Simulation summary

When the band of the antisymmetric Mo-F stretch of F bonded to Hf and Mo (one mode per cell) at the reacting site after the step MoF6 → MoF5* + F* on clean monoclinic HfO2(-111) surface (cell area 1.3 nm²) is calculated with r2SCAN+rVV10 (remark: other bonds also changed, which the equation doesn't show; the product may have lower forms), the average bond length for the stretching mode is 2.082 angstrom and the axial component of the bond's Cartesian interatomic force constant is 5.5 eV/Å².
When the band of the Al-N stretch of NH2 bonded to Al (the higher in wavenumber of 2 such; one mode per cell) at the reacting site before the step N-H* + MoO2Cl2 → N-MoO2Cl* + HCl on (NH2 + H)/AlN(10-10) at full coverage (one NH2 atop each surface Al, one H atop each surface N) (cell area 0.9 nm²) is calculated with rev-vdW-DF2, the average bond length for the stretching mode is 1.844 angstrom.